First-principles data

Task: estimate the PBE+U result for Eu2AgGa7 in P-4m2.
Answer: unit-cell parameter a 4.421 Å and c-axis lattice parameter 10.97 Å